We ran SevenNet-0 (machine-learned potential) on a two-dimensional (2D) nanosheet of ordered NbSe0.75S1.25 (remark: doubtful: the cell and its end members may not have kept one structure) and found that its energy of mixing from NbS2 and NbSe2 as such sheets is -3.705 meV/atom.